Crystal, Symmetry, Case, experiment, Method, Remark, Result
GaO(OH) (gallium oxide hydroxide), #160, -, -, r²SCAN+rVV10, -, compression modulus 122 GPa
Cs3Ga2BTe2S4, #2, -, -, r²SCAN+rVV10, -, E_f -1.0 eV per atom
SrCu2TiS4, #17, -, -, HSE, -, calculated lowest direct bandgap 2.44 eV; calculated SOC-corrected band gap 2.14 eV
LiN3O4·2H2O, #15, -, -, r²SCAN+rVV10, -, compression modulus 24 GPa
Li3YN2, #206, (111) facet, -, r²SCAN, -, ionization energy 2.4 eV
TcAl, #123, -, -, r²SCAN, -, maximum on-site magnetic moment 1.17 μB; μ_0M_s 0.00 T; abs((N_↑ − N_↓)/(N_↑ + N_↓)) at EF 0.00 %; E(lowest non-FM order) − E(FM) -30 meV per magnetic atom
Sr2Si3O8, #14, -, -, r²SCAN, -, self-trapping energy EST of a hole 1.36 eV; energy of the self-trapped hole level above the valence band maximum 3.01 eV; O-site self-trapped hole (STH) level above the valence band edge 3.01 eV
SbAsSeS2, P21, -, -, r²SCAN+D4, -, net magnetization 0.0 Bohr magnetons per atom
GaCr14Te28, #147, -, -, r²SCAN+rVV10, -, E_f -0.4 eV per atom
W12Te2Se11S11, #157, (2-1-16) facet, -, r²SCAN+D4, may be polar, E_surf 1.2 J/m2
HgMoSe2, P-6m2, -, -, r²SCAN+rVV10, -, E_f -0.5 eV per atom
NaLi7Zn4Ge4Se8S8, P1, -, -, r²SCAN+rVV10, -, shear modulus of elasticity 14 GPa; Young's modulus 39 GPa
Ta4Fe2Al, #191, (21-31) facet, -, r²SCAN, -, E_surf 2.8 J/m2
LuHfN2, #166, "neutral V_N center, N-rich", -, r²SCAN, -, formation energy E_f 4.5 eV
TmLuO2(O2), #2, -, -, r²SCAN+rVV10, -, mass per unit volume 8.11 g cm⁻³; decomposition energy ΔEd (compound minus competing phases) 135 meV per atom
TlGeTeO6, #149, -, -, r²SCAN+rVV10, -, net magnetization 0.0 Bohr magnetons per atom
NbGaSi, #43, (110) facet, -, r²SCAN, -, E_surf 1.8 J/m2
CsCuSnO3, #15, -, -, HSE, -, calculated bandgap 2.2 eV
KTlIn6Ga4O16, P2/m, -, -, r²SCAN, -, net magnetization 0.0 Bohr magnetons per atom
Th2HfO6, #71, -, -, r²SCAN+rVV10, -, net magnetization 0.0 Bohr magnetons per atom
LiCa7V4O12, #156, -, -, HSE, -, mean atomic volume 12 Å³/atom
ThTi2O6 (thorium titanate), #12, -, "formation enthalpy = -3095 kJ/mol, or -3.5642 eV/atom (monoclinic (thorutite), 298 K)", r²SCAN, -, E_f -3.6 eV per atom
Y5Ru3, P4/ncc, -, -, r²SCAN, -, E_f -0.3 eV per atom
GdAl7Nb8O32, #6, -, -, r²SCAN, the magnetic order is undecided, net magnetization 0.1 Bohr magnetons per atom
MgBeSi2P4, #82, -, -, LAK, -, E_f -0.4 eV per atom
Mg2WMo5Se8, #1, -, -, r²SCAN, -, E_f -0.8 eV per atom
Zr2RhB6, #55, (041) facet, -, r²SCAN, -, work function φ 4.4 eV
Zn15In2O18, #38, -, -, r²SCAN, -, net magnetization 0.0 Bohr magnetons per atom
W, Im-3m, -, -, r²SCAN, -, E_f 0.0 eV per atom
NaSrTeF, #129, (001) facet, -, r²SCAN+rVV10, -, depth of the valence band maximum below the vacuum level in semilocal DFT 3.92 eV; electron affinity Eea calculated with a semilocal XC functional 1.05 eV
Ag3Sn2Si3P6, #217, -, -, r²SCAN+rVV10, -, compression modulus 80 GPa
Cs3SbS4, Pnma, (120) surface, -, r²SCAN+rVV10, perhaps lowered by a distortion, E_surf 0.3 J/m2